Calculated properties

Ni3Sn-type Ti3In, Cd_In, 1 in every 6 substituted | HSE06 | substitution energy E_sub 1.0 eV
Al6PSb5 (space group Pmm2) | N12-SX | computed energy gap 1.4 eV
PdSiGe2P2 (space group P1) | PBEsol | volume per atom 18 Å³ per atom
Mo2MnCr2Fe (space group C2/m) | PET-OMat-S (machine-learned potential) | volume per atom 13 Å³ per atom
Ti2AlSn (space group P4/mmm), Mo substituting for Ti, 1 in 16 | r2SCAN | lattice parameter along the a axis 4.073 Å | lattice constant c 4.184 Å | average of the 12 shortest interatomic distances from the doping site 2.891 Å | change in cell volume per atom -0.434 %
Cs2NaTiCl6 (space group Fm-3m), (1 1 0) face, 10.9 Å slab | LDA | near-Fermi-level density of states (DOS, window half-width ≈ 0.2 eV) 0.738 states/eV per atom | spin polarization ratio near the Fermi energy 100 % | largest local magnetic moment (spin contribution) 1.019 μB
ordered Ga0.75Al0.25P0.5Sb0.5 (space group Pm), neutral V_Sb (next to 1 Al and 3 Ga), periodic cell with 32 atoms | PBEsol (remark: doubtful) | total spin moment per cell 0.190 μB | largest local magnetic moment (spin contribution) 0.028 μB
Ba2As (space group Fm-3m), (1 1 0) face, 16.4 Å slab | r2SCAN | workfunction 2.4 eV
Co2Pt3Ni (space group P-3m1) | EAM (force field) | bulk modulus 223 GPa
La2C2O (space group C2/c), (0 1 0) face, 8.6 Å slab | TM | workfunction 2.1 eV
CaF2 (calcium fluoride) (space group Fm-3m), Rh_Ca, 1 in every 8 substituted | PBEsol | lattice parameter along the a axis 5.410 Å | average of the 8 shortest interatomic distances from the doping site 2.326 Å | change in cell volume per atom -0.835 %
Pt7Sb (space group Fm-3m), neutral V_Pt (next to 10 Pt and 2 Sb), periodic cell with 32 atoms | r2SCAN | near-Fermi-level density of states (DOS, window half-width ≈ 0.4 eV) 0.906 states/eV per atom
Ca4Al5NiO13 (space group P-42c), intermediate defect pair | r2SCAN+rVV10 (remark: doubtful: the cell, or its vacuum, may be too small for this result) | pairwise interaction energy ΔE_int (positive = repulsive) 0.019 eV
CaScPt2Ga2 (space group P-3m1), (11-20) face, 8.7 Å slab | HSE12s | computed energy gap 0.0 eV
BaLaAgS3 (space group C2/m), neutral Ba-on-La antisite, 36-atom cell | r2SCAN | computed largest Eg near the Fermi energy 1.472 eV | computed occupied-unoccupied gap 0.000 eV
Ba2Cu3BiO6 (space group P4/mmm) | PBEsol | elastic tensor component C33 118.5 GPa | elastic tensor component C44 24.30 GPa | Poisson's ratio (Voigt–Reuss–Hill average) 0.320 | isotropic aggregate VP 4.536 km s⁻¹ | polycrystalline shear wave velocity 2.333 km s⁻¹ | ΘD (elastic) 316.5 K
AlB2-type tantalum diboride (space group P6/mmm) | r2SCAN | lattice parameter along the a axis 3.094 Å | lattice constant c 3.308 Å | mass density 12.27 g/cm³ | ⟨dNN⟩ 2.002 Å | smallest interatomic separation 1.786 Å; vs expt.: a = 3.098, c = 3.241 Å (AlB2 type), density 12.58 g/cm³
Ru4Cu3O12 (space group Im-3), P substituting for O, 1 in 24 | r2SCAN | near-Fermi-level density of states (DOS, window half-width ≈ 0.4 eV) 0.625 states/eV per atom
trirutile zinc tantalate, (0 0 1) face, 4.6 Å slab | PET-OMat-S (machine-learned potential) | surface energy σ 2.4 J/m²
TiRu4Al3 (space group I4/mmm) | HSE12 | near-Fermi-level density of states (DOS, window half-width ≈ 0.4 eV) 0.489 states/eV per atom
ordered InAs0.4Sb0.6 (space group C2/m) | HSE06 (remark: doubtful: it includes the strain energy of another functional's geometry) | formation energy from the elements 0.0 eV atom⁻¹
CdS (cadmium sulfide) (space group R3m), (11-20) face, 8.2 Å slab | r2SCAN | surface energy σ 0.4 J/m²
CaPt3Ga2 (space group P6/mmm) | HSE06 | arithmetic mean of the Voigt and Reuss shear moduli 76.67 GPa | isotropic Young's modulus in the Voigt–Reuss–Hill (VRH) scheme 195.8 GPa | elastic tensor component C11 244.9 GPa | elastic tensor component C12 80.12 GPa | elastic tensor component C13 92.58 GPa | elastic tensor component C33 304.3 GPa
HfTi4W (space group Cmmm) | r2SCAN | formation energy from the elements 0.1 eV atom⁻¹